{"compound": "O vacancy near the interface of Hf₀.₅Zr₀.₅O₂/SiO₂ on the Si(001) substrate", "system": "3.6 Å into the amorphous Hf0.5Zr0.5O2 from interface 2, the first interface of SiO2 with Hf0.5Zr0.5O2, at a site bonded to 1 Hf + 3 Zr", "method": "TASK", "remark": "one site in one model; shallow levels aren't counted; the defect moves or rebonds away from this site; a lower structure may be missing", "stable charge with the Fermi level at the VBM of Si [e]": 2, "stable charge with the Fermi level at the CBM of Si [e]": 0.00}
{"compound": "O vacancy near the HfO₂-on-Si(001) interface after H addition to the defect", "system": "2.7 Å from the upper (001) face of Si, interface 1, into amorphous HfO₂", "method": "r²SCAN", "remark": "one site in one model; shallow levels aren't counted; the passivant doesn't stay bonded at the defect; a nearby site is lower; a lower state of another sort isn't counted; includes a wider rearrangement of the stack; its depth differs with its charge", "stable charge with the Fermi level at the VBM of Si [e]": 3, "stable charge with the Fermi level at the CBM of Si [e]": 1}
{"compound": "interstitial H near the interfaces of the Si(001)/SiO₂/ZrO₂ stack", "system": "interface 2, first SiO₂/ZrO₂ contact, site 2.4 Å inside a-ZrO₂, coordinated by 1 O at q = +1, by 2 Zr at q = -1", "method": "r²SCAN", "remark": "one site in one model; shallow levels aren't counted", "stable charge with the Fermi level at the VBM of Si [e]": 1, "stable charge with the Fermi level at the CBM of Si [e]": -1}
{"compound": "P on Si's site with added H near the interface of HfO2/SiO2 on Si(001)", "system": "7.2 Å deep in Si, interface 1, top SiO₂/Si(001) interface", "method": "r²SCAN", "remark": "one site in one model; shallow levels aren't counted; the passivant doesn't stay bonded at the defect", "stable charge with the Fermi level at the VBM of Si [e]": 2, "stable charge with the Fermi level at the CBM of Si [e]": 0.00}
{"compound": "N on Si's site near the interface of SiO2 on Si(001) (model 3)", "system": "z = 0.8 Å into amorphous SiO₂, with z = 0 at interface 1", "method": "r²SCAN", "remark": "one site in one model; shallow levels aren't counted; includes a wider rearrangement of the stack; its rebonding leaves an atom further out short of a bond", "stable charge with the Fermi level at the VBM of Si [e]": 1, "stable charge with the Fermi level at the CBM of Si [e]": -1}
{"compound": "near-interfacial V_Si center in an Al₂O₃-on-Si(001) stack", "system": "Si side of interface 1 (upper Si(001) face adjoining Al₂O₃), depth 8.6 Å, site with 4 Si neighbors", "method": "HSE06", "remark": "one site in one model; shallow levels aren't counted; a nearby site is lower; a lower state of another sort isn't counted; the defect moves or rebonds away from this site", "stable charge with the Fermi level at the VBM of Si [e]": 1, "stable charge with the Fermi level at the CBM of Si [e]": -2}
{"compound": "Fe interstitial near the Si(001) interface with Si₄O₅N₂", "system": "0.2 Å into the Si from interface 2, bonded to 1 N + 4 Si at charge +2, bonded to 1 N + 5 Si at charge -1", "method": "TASK", "remark": "one site in one model; shallow levels aren't counted", "stable charge with the Fermi level at the VBM of Si [e]": 1, "stable charge with the Fermi level at the CBM of Si [e]": 0.00}
{"compound": "a Si vacancy with added H near the interface of Si3N4 on Si(001)", "system": "3.8 Å into the Si from interface 1", "method": "HSE06", "remark": "one site in one model; shallow levels aren't counted; the passivant doesn't stay bonded at the defect; includes a wider rearrangement of the stack; a broken-symmetry spin state", "stable charge with the Fermi level at the VBM of Si [e]": 1, "stable charge with the Fermi level at the CBM of Si [e]": -2}